## PtAuCuIn (I-4m2)
DFT-PBEsol results
elastic constant C13: 147.0 GPa
elastic constant C33: 215.0 GPa
elastic constant C44: 45.09 GPa
Poisson's ratio (Hill average): 0.395
longitudinal speed of sound in a polycrystal: 3.851 km/s
transverse speed of sound in a polycrystal: 1.606 km/s

## Fe2CoNi3 (P-3m1)
DFT-PBEsol results
elastic constant C13: 110.6 GPa
elastic constant C33: 437.0 GPa
elastic constant C44: 86.01 GPa
largest spin moment on one atom: 2.416 μB
Poisson's ratio (Hill average): 0.301
longitudinal speed of sound in a polycrystal: 6.171 km/s

## LaCoNiAs2 (I-4m2)
DFT-PBEsol results
elastic constant C13: 93.73 GPa
elastic constant C33: 115.1 GPa
elastic constant C44: 58.82 GPa
largest spin moment on one atom: 0.542 μB
Poisson's ratio (Hill average): 0.330
longitudinal speed of sound in a polycrystal: 4.588 km/s

## Ga5AlN5As (P3)
DFT-HSE06 results
elastic constant C13: 82.65 GPa
elastic constant C33: 341.7 GPa
elastic constant C44: 82.51 GPa
Poisson's ratio (Hill average): 0.257
Vickers hardness (empirical estimate): 14.49 GPa

## CaInGaF6 (P312)
DFT-PBEsol results
elastic constant C13: 21.20 GPa
elastic constant C33: 27.89 GPa
elastic constant C44: 9.20 GPa
Poisson's ratio (Hill average): 0.363

## SrLa2 (P-3m1)
vdW-DF-C09 results
elastic constant C13: 7.46 GPa
elastic constant C33: 49.85 GPa
elastic constant C44: 7.29 GPa
Poisson's ratio (Hill average): 0.304
longitudinal speed of sound in a polycrystal: 2.669 km/s
transverse speed of sound in a polycrystal: 1.416 km/s

## MnNi2Al3 (P4/mmm)
DFT-PBEsol results
elastic constant C13: 140.8 GPa
elastic constant C33: 183.1 GPa
elastic constant C44: 134.5 GPa
largest spin moment on one atom: 2.090 μB
Poisson's ratio (Hill average): 0.282
longitudinal speed of sound in a polycrystal: 6.830 km/s

## SnB2O3F2 (P31m)
r²SCAN+rVV10 results
elastic constant C13: 23.08 GPa
elastic constant C33: 72.17 GPa
elastic constant C44: 38.40 GPa
Poisson's ratio (Hill average): 0.192

## CrNi5 (P4/mmm)
DFT-PBEsol results
elastic constant C13: 193.9 GPa
elastic constant C33: 337.5 GPa
elastic constant C44: 155.7 GPa
largest spin moment on one atom: 0.658 μB
Poisson's ratio (Hill average): 0.302
longitudinal speed of sound in a polycrystal: 6.515 km/s

## Cs2CuAuBr6 (I4/mmm)
DFT-PBEsol results
elastic constant C13: 5.73 GPa
elastic constant C33: 29.91 GPa
elastic constant C44: 6.18 GPa
Poisson's ratio (Hill average): 0.275
longitudinal speed of sound in a polycrystal: 2.253 km/s
transverse speed of sound in a polycrystal: 1.256 km/s

## Cs2RuCl4Br2 (I4/mmm)
DFT-PBEsol results
elastic constant C13: 8.45 GPa
elastic constant C33: 15.73 GPa
elastic constant C44: 7.25 GPa
highest zone-centre vibration of the computed cell: 318.8 cm⁻¹
largest spin moment on one atom: 1.303 μB
Poisson's ratio (Hill average): 0.276

## CdAt2 (R-3m)
rVV10 results
elastic constant C13: 11.86 GPa
elastic constant C33: 27.46 GPa
elastic constant C44: 6.08 GPa
Poisson's ratio (Hill average): 0.315

## KLi2As (R-3m)
DFT-PBEsol results
elastic constant C13: 0.66 GPa
elastic constant C33: 30.64 GPa
elastic constant C44: 6.45 GPa
Poisson's ratio (Hill average): 0.198

## Ca2MnIr4P3 (P-4m2)
DFT-PBEsol results
remark: not the ground state
elastic constant C13: 134.3 GPa
elastic constant C33: 288.9 GPa
elastic constant C44: 71.86 GPa
largest spin moment on one atom: 1.616 μB
Poisson's ratio (Hill average): 0.325

## Mg2CdZnSe4 (P3m1)
DFT-PBEsol results
elastic constant C13: 36.13 GPa
elastic constant C33: 86.48 GPa
elastic constant C44: 14.05 GPa
Poisson's ratio (Hill average): 0.355
longitudinal speed of sound in a polycrystal: 4.101 km/s
transverse speed of sound in a polycrystal: 1.945 km/s

## Ge2Bi2S5 (P-3m1)
DFT (LDA) results
elastic constant C13: 29.87 GPa
elastic constant C33: 64.30 GPa
elastic constant C44: 40.11 GPa
Poisson's ratio (Hill average): 0.213

## MnIr3 (P63/mmc)
DFT-PBEsol results
remark: not the ground state
elastic constant C13: 189.9 GPa
elastic constant C33: 591.1 GPa
elastic constant C44: 123.0 GPa
largest spin moment on one atom: 1.918 μB
Poisson's ratio (Hill average): 0.279
longitudinal speed of sound in a polycrystal: 5.228 km/s

## Na2MgSnSe4 (I-4)
DFT-r2SCAN results
elastic constant C13: 24.03 GPa
elastic constant C33: 20.03 GPa
elastic constant C44: 14.15 GPa
Poisson's ratio (Hill average): 0.360
longitudinal speed of sound in a polycrystal: 3.061 km/s
transverse speed of sound in a polycrystal: 1.432 km/s

## Sc2ZrPd (P4/mmm)
DFT-PBEsol results
elastic constant C13: 69.97 GPa
elastic constant C33: 114.6 GPa
elastic constant C44: 53.89 GPa
Poisson's ratio (Hill average): 0.299
longitudinal speed of sound in a polycrystal: 4.992 km/s
transverse speed of sound in a polycrystal: 2.675 km/s

## FeCo3 (I4/mmm)
DFT-r2SCAN results
elastic constant C13: 182.4 GPa
elastic constant C33: 226.4 GPa
elastic constant C44: 131.7 GPa
largest spin moment on one atom: 2.904 μB
Poisson's ratio (Hill average): 0.350
longitudinal speed of sound in a polycrystal: 5.754 km/s

## Co6Pd (P-3m1)
DFT-PBEsol results
elastic constant C13: 134.8 GPa
elastic constant C33: 425.5 GPa
elastic constant C44: 93.51 GPa
largest spin moment on one atom: 1.789 μB
Poisson's ratio (Hill average): 0.300

## MoRuGe (P-6m2)
DFT-PBEsol results
elastic constant C13: 95.16 GPa
elastic constant C33: 494.6 GPa
elastic constant C44: 76.26 GPa
Poisson's ratio (Hill average): 0.324
longitudinal speed of sound in a polycrystal: 6.124 km/s
transverse speed of sound in a polycrystal: 3.126 km/s

## Nb2Mn3Ge (P63/mmc)
DFT-r2SCAN results
elastic constant C13: 60.02 GPa
elastic constant C33: 328.5 GPa
elastic constant C44: 74.41 GPa
largest spin moment on one atom: 2.023 μB
Poisson's ratio (Hill average): 0.194
longitudinal speed of sound in a polycrystal: 5.662 km/s

## Mn3CdGe2 (P6/mmm)
DFT-PBEsol results
elastic constant C13: 90.96 GPa
elastic constant C33: 213.1 GPa
elastic constant C44: 69.64 GPa
largest spin moment on one atom: 2.343 μB
Poisson's ratio (Hill average): 0.264
longitudinal speed of sound in a polycrystal: 5.148 km/s